Simulation summary

compound; space group; system; method; result
monoclinic ordered PbS0.8Se0.2; C2/m, monoclinic; -; r²SCAN; "lattice parameter along the a axis 14.10 angstrom; lattice constant b 4.253 angstrom; unit-cell parameter c 10.42 angstrom; ρ 7.586 g/cm³; ⟨dNN⟩ 2.987 angstrom; lattice angle β of the conventional cell 119.5 degrees"
cubic ordered Cd0.5Zn0.5Al2O4; F-43m, cubic; point defect Ga_Cd, substituted fraction x = 1/4; PBE; "lattice parameter along the a axis 8.315 angstrom; average nearest-neighbor distance at the 4-coordinate dopant site 1.892 angstrom; per-atom volume change ΔV/V0 -0.777 %"